Calculated properties

Crystal & Case & Functional & Wiberg bond order of the V–F bond & V-OH bond order (Wiberg) & Minimum V–water Wiberg bond order & Largest Wiberg index between vanadium and any aqua ligand \\
\hline
aqueous [VF(OH)(H2O)4]⁺ ion & octahedral, triplet & ωB97M-V/SMD//B3LYP-D4 with no outer waters & 0.60 & 0.84 & 0.25 & 0.29 \\